dissociation of adsorbed H2 into 2 adsorbed H atoms on Ir(111) at an I precoverage of 6.8 nm⁻², surface cell area 1.03 nm² by optB88-vdW//rev-vdW-DF2 (remark: the same calculation in rev-vdW-DF2 missed its lab check on clean surfaces' barriers; getting through the layer probably has a higher barrier; no saddle was found on the path; the clean surface's value is doubtful; it binds differently on the clean surface) => change in peak energy of the proposed reaction pathway from the clean surface, both referenced to the gas phase 0.23 eV
MoO2* → MoO* + O* on Si-terminated tetragonal MoSi2(112) with 16.9 preadsorbed Si atoms/nm², surface cell area 1.24 nm² by RPBE//rev-vdW-DF2 (remark: the layer has a lower arrangement that the search missed; the barrier may be far too high, as the path may not begin at the reactant's lowest pose; the surface itself rearranges; counts from the reactant's rearranged layer; the clean surface was searched harder than the layer; no saddle was found on the path) => change in peak energy of the proposed reaction pathway from the clean surface, both referenced to the gas phase 0.20 eV
reaction AlH3(N(CH3)3)* → AlH3* + N(CH3)3* on Al-terminated θ-CuAl2(001) precovered with 1.1 dmap per nm², 1.83 nm² cell, dmap: 1-dimethylamino-2-propoxide by RPBE//rev-vdW-DF2 (remark: the surface itself rearranges; no saddle was found on the path; the clean surface's cell may differ in width) => change in peak energy of the proposed reaction pathway from the clean surface, both referenced to the gas phase 0.13 eV
elementary step MoF6* → MoF5* + F* on H-covered Mo(110) with 10.7 preadsorbed H atoms per nm², surface cell area 1.12 nm² by optB88-vdW//rev-vdW-DF2 (remark: the same calculation in rev-vdW-DF2 missed its lab check on clean surfaces' barriers; the barrier may be too low, as DFT didn't follow the whole path; no saddle was found on the path; it binds differently on the clean surface; the clean surface's value is doubtful) => change in peak energy of the proposed reaction pathway from the clean surface, both referenced to the gas phase -0.12 eV